{"formula": "(0001) Cu3In2 surface", "sg": "P-3m1", "case": "10.8 Å thick", "xc": "DFT-HSE06", "work function Φ [eV]": 4.0}